Hf2TiN3 in Immm, (001) surface, 14.0 Å film; CHGNet 0.3.0 (machine-learned potential); surface energy: 1.24 J m⁻²
tetragonal In2AlAs3 in I-4m2, No. 119, (100)-oriented surface, 8.4 Å film; PET-OMat-S (machine-learned potential); surface energy: 0.51 J m⁻²
rhombohedral FePt2Ni4 in R-3m, No. 166, (11-20)-oriented surface, 6.6 Å film; PBE; surface energy: 1.91 J m⁻²
dhcp cobalt, (0001)-oriented surface, 13.9 Å film; MEAM (force field); surface energy: 2.09 J m⁻² [experiment: Co (Fm-3m): mean surface energy 1.95 J/m² (solid-vapour, near melting point)]